crystal, functional, remark, result
SrCl2(H2O)2 homobilayer, r2SCAN+rVV10, -, interfacial work of separation 0.574 J/m²; tangential interface stiffness (Kt) 32.1 GPa/nm; vertical distance between the layers' facing surface atoms 1.409 Å
tetragonal In(101) on a tetragonal NbO2(100) substrate, r2SCAN+rVV10, this method failed a lab check: work of separation, separation work 0.59 J/m²
monoclinic SrBiO3(010) on a cubic TiNiSn(110) substrate, r2SCAN+rVV10, -, separation work 3.69 J/m²; smallest cross-interface atomic separation 1.83 Å; interface dipole (ID) -0.42 eV
tetragonal MgF2(100) on an orthorhombic La3TaO7(001) substrate, r2SCAN+rVV10, -, separation work 0.80 J/m²; smallest cross-interface atomic separation 2.01 Å; interface dipole (ID) 2.09 eV
monoclinic Ba3As14(001) on an orthorhombic GeS(100) substrate, r2SCAN+rVV10, -, separation work 0.18 J/m²; smallest cross-interface atomic separation 3.24 Å; interface dipole (ID) -0.45 eV
cubic ScAs(100) on a cubic CoAl(110) substrate, r2SCAN+rVV10, -, separation work 2.18 J/m²; smallest cross-interface atomic separation 2.35 Å; contact potential -0.66 eV
hexagonal BN(0001) on a tetragonal KrF2(211) substrate, r2SCAN+rVV10, -, separation work 0.20 J/m²; smallest cross-interface atomic separation 1.43 Å; interface dipole (ID) -0.79 eV
Cu(001) on ScB2(10−11) (aluminium diboride structure), r2SCAN+rVV10, -, ideal work of separation (W_sep) 3.07 J/m²; work of adhesion Wad (at most 2γ_metal) 3.07 J/m²; angle of contact 59 degrees; interfacial distance 1.70 Å
Cr(110)/HfO2(210) (polar orthorhombic hafnia structure) interface, r2SCAN+rVV10, this method failed a lab check: a work of adhesion's change between two substrates, ideal work of separation (W_sep) 1.82 J/m²; work of adhesion Wad (at most 2γ_metal) 1.82 J/m²; angle of contact 115 degrees
P-3m1 ZrTe2(0001) on Pnnm NiSb2(010), r2SCAN+rVV10, -, separation work 0.39 J/m²; smallest cross-interface atomic separation 3.05 Å; contact potential 0.30 eV
Ir(111)/SiO2(100) (rutile structure) interface, r2SCAN+rVV10, this method failed a lab check: a work of adhesion's change between two substrates, ideal work of separation (W_sep) 0.40 J/m²; work of adhesion Wad (at most 2γ_metal) 0.40 J/m²; angle of contact 150 degrees
rhombohedral NaTmS2(0001) on a tetragonal TbPO4(100) substrate, r2SCAN+rVV10, -, separation work 0.36 J/m²; smallest cross-interface atomic separation 2.32 Å; interface dipole (ID) -0.63 eV
Amm2 BaTiO3(010) on F-43m GaAs(110), r2SCAN+rVV10, -, separation work 1.14 J/m²; smallest cross-interface atomic separation 1.97 Å; interface dipole (ID) -1.69 eV
CuPd(110)/AlN(10−10) (wurtzite structure) interface, r2SCAN+rVV10, this method failed its lab check, ideal work of separation (W_sep) 2.47 J/m²; work of adhesion Wad (at most 2γ_metal) 2.47 J/m²; angle of contact 75 degrees
cubic Cu(110) on an orthorhombic MgB7(011) substrate, r2SCAN+rVV10, this method failed a lab check: work of separation, separation work 3.19 J/m²
Fm-3m TaN(100) on P63/mmc MoS2(0001), r2SCAN+rVV10, this method failed a lab check: work of separation, separation work 0.98 J/m²